Simulation summary

monoclinic ZrO<sub>2</sub>, Cl–Ta defect pair (Cl<sub>O</sub>–Ta<sub>Zr</sub>), charge -1, spin 1/2, on the O site with 3 Zr at a mean 2.09 Å, about C1 symmetry, nucleus: Cl with 1 Ta at 2.39 Å, 2 Zr at 2.45 to 2.60 Å and 3 O at 2.62 to 2.73 Å, part of the defect, 2.39 Å from the atom with the most spin / DD-PBE0 on HSE06 geometries (remark: this charge is never the stable one; the isotropic part lacks core polarization) / ³⁵Cl isotropic hyperfine coupling constant: 0.10 MHz / A<sub>aniso</sub>(³⁵Cl) (A∥ = A<sub>iso</sub> + 2A_aniso): -0.86 MHz